DFT results

When an Al vacancy defect in wurtzite AlN (P6₃mc) (charge -2, spin 1/2, about Cs symmetry, nucleus: N with 4 Al at 1.89 to 1.90 Å, 2.89 Å from the atom with the most spin, mean of 2 alike) is calculated with r2SCAN on HSE06 geometries, the C_Q(¹⁴N) is -0.05 MHz and the Voronoi spin population of the atom is 0.036 electrons. We ran r2SCAN on HSE06 geometries on N incorporated on the O sublattice adjacent to Al incorporated on the Hf sublattice in monoclinic HfO₂ (P2₁/c) (charge +3, spin 1/2, on the O site with 3 Hf at a mean 2.08 Å, about C1 symmetry, nucleus: N with 2 O at 1.30 to 1.35 Å, 1 Al at 1.92 Å and 1 Hf at 2.84 Å, part of the defect and with the most spin) and found that its C_Q(¹⁴N) is 4.84 MHz and its Voronoi spin population of the atom is 0.554 electrons. When a N vacancy defect in β-Si₃N₄ (P6₃/m) (charge -2, spin 1/2, on the N site with 3 Si at a mean 1.74 Å, about Cs symmetry, nucleus: N with 3 Si at 1.71 to 1.82 Å, 3.79 Å from the atom with the most spin, mean of 2 alike) is calculated with r2SCAN on HSE06 geometries, the C_Q(¹⁴N) is -2.15 MHz and the Voronoi spin population of the atom is 0.053 electrons. We ran r2SCAN on HSE06 geometries on F incorporated on the N sublattice in wurtzite GaN (charge +1, spin 1/2, about Cs symmetry, nucleus: N with 4 Ga at 1.94 to 1.95 Å, 1.95 Å from the atom with the most spin, mean of 2 alike) (remark: this charge is never the stable one) and found that its C_Q(¹⁴N) is -0.13 MHz and its Voronoi spin population of the atom is 0.060 electrons. We ran r2SCAN on HSE06 geometries on an O vacancy defect adjacent to Al incorporated on the Si sublattice in sinoite (Si₂N₂O) (charge 0, spin 1/2, about C1 symmetry, nucleus: N with 3 Si at 1.71 to 1.74 Å, 1.71 Å from the atom with the most spin, the 3rd highest in isotropic coupling's size of 3 such) (remark: this charge is never the stable one) and found that its C_Q(¹⁴N) is -1.96 MHz and its Voronoi spin population of the atom is 0.072 electrons. We ran r2SCAN on HSE06 geometries on the H interstitial adjacent to a B vacancy defect in hexagonal BN (at the measured lattice, charge 0, spin 1, about C2v symmetry, nucleus: N with 3 B at 1.44 to 1.45 Å, 2.36 Å from the atom with the most spin, mean of 2 alike, the higher in isotropic coupling's size of 2 such) (remark: the sign means little, as η is near 1) and found that its C_Q(¹⁴N) is 0.38 MHz.